How well do first-principles methods describe LaGa2Al2 (I4/mmm)?

Lattice constant a. Calculations give 4.266 Å with r2SCAN meta-GGA and 4.267 Å with DFT (PBE). Measurements give 4.276 Å (BaAl4 type, approximate composition, end of homogeneity range).

Lattice constant c. Calculations give 11.32 Å with DFT (PBE) and 11.14 Å with r2SCAN meta-GGA. Measurements give 11.16 Å (BaAl4 type, approximate composition, end of homogeneity range).